Task: estimate the MACE-MPA-0 (machine-learned potential) result for Sc2GaAlO6 (R3).
Answer: cell volume per atom 11 Å^3/atom